Simulation summary

1. MnBaO<sub>2</sub> (space group Cmcm), using the BaCuO<sub>2</sub> cell parameters: MACE-MPA-0 (machine-learned potential) lowest zone-centre optic mode frequency (negative when imaginary) -33.32 1/cm
2. Na<sub>2</sub>CsSbO<sub>4</sub> (space group I-42m): GGA-PBEsol lowest zone-centre optic mode frequency (negative when imaginary) 88.56 1/cm, orientationally averaged electronic relative permittivity ε<sub>r</sub>,∞ 3.022, n<sub>∞</sub> (orientational average) 1.738, n<sub>e</sub> − n<sub>o</sub> 0.013
3. Mg2HgZnS4 (space group P-4m2): BEEF-vdW lowest zone-centre optic mode frequency (negative when imaginary) 32.93 1/cm
4. SnAu<sub>2</sub>Pd<sub>2</sub> (space group I4/mmm): PET-OMAD-S (machine-learned potential) lowest zone-centre optic mode frequency (negative when imaginary) 79.86 1/cm
5. ordered Hf<sub>0.75</sub>Zr<sub>0.25</sub>O<sub>2</sub> (space group P-4m2), (100) biaxial strain, ε = -1.5%: r2SCAN meta-GGA lowest zone-centre optic mode frequency (negative when imaginary) -46.07 1/cm
6. Cs<sub>2</sub>TeCl<sub>2</sub>Br<sub>4</sub> (space group I4/mmm): HSE06 hybrid DFT lowest zone-centre optic mode frequency (negative when imaginary) 17.57 1/cm
7. MnP-type WP (space group Pnma): GGA-PBEsol lowest zone-centre optic mode frequency (negative when imaginary) 126.5 1/cm
8. TlGeGaF<sub>6</sub> (space group P3), using the TlSnGaF<sub>6</sub> cell parameters: GGA-PBEsol lowest zone-centre optic mode frequency (negative when imaginary) 44.11 1/cm, orientationally averaged electronic relative permittivity ε<sub>r</sub>,∞ 2.767, n<sub>∞</sub> (orientational average) 1.663, n<sub>e</sub> − n<sub>o</sub> -0.074
9. Ti4Se5 (space group I4/m): MACE-MPA-0 (machine-learned potential) lowest zone-centre optic mode frequency (negative when imaginary) 43.92 1/cm
10. Pt<sub>3</sub>Ir<sub>6</sub>ZrHf<sub>2</sub> (space group C2/m): r2SCAN meta-GGA lowest zone-centre optic mode frequency (negative when imaginary) 88.91 1/cm
11. Fe3MnCo2 (space group Cmmm): GGA-PBEsol (remark: doubtful) lowest zone-centre optic mode frequency (negative when imaginary) 196.6 1/cm
12. MoPtCu (space group P-6m2): GGA-PBEsol lowest zone-centre optic mode frequency (negative when imaginary) 81.45 1/cm